Calculated properties

crystal  symmetry  case  theory  remark  result
Ba6Ni5O15  R32  -  r2SCAN+U  -  heat of formation -1.98 eV per atom
Y4Al2O9  P21/c  O vacancy, site 4e at 0.32 0.72 0.38  r2SCAN with HSE06 band edges  further charges may be stable  ε(+2/0) − Ev 3.84 eV; Ec − ε(+2/0) 2.28 eV
ZrTa2C (100)  Cmmm  terminated by ZrTa2C over ZrTa2C  r2SCAN meta-GGA  -  surface energy γ 2.30 J/m2
diamond cubic Si  Fd-3m  V_Si-Sb_Si complex  HSE06 hybrid DFT  another spin is within 0.1 eV  total magnetic moment in charge state +1 0 Bohr magnetons; total magnetic moment in charge state 0 1 Bohr magnetons; total magnetic moment in charge state -1 0 Bohr magnetons
AuAlTe2  Ibam  Pm on Au's site, in the growth that favours it most  r2SCAN+rVV10 with HSE06 band edges  further charges may be stable  defect formation energy E^f for a mid-gap Fermi level 2.22 eV
Nb4Fe2N (100)  Fd-3m  terminated by a half-occupied layer of Nb over Nb  r2SCAN meta-GGA  -  surface energy γ 3.00 J/m2
IrAl4Ge (101)  I41/amd  terminated by a half-occupied layer of Al over Ge  r2SCAN meta-GGA  -  WF 4.39 eV
Cd4TeSe3  P-43m  vacancy-mediated Cd self-diffusion, ion charge: 2, path: the easiest  HSE06 on a learned potential's paths  -  migration energy 0.85 eV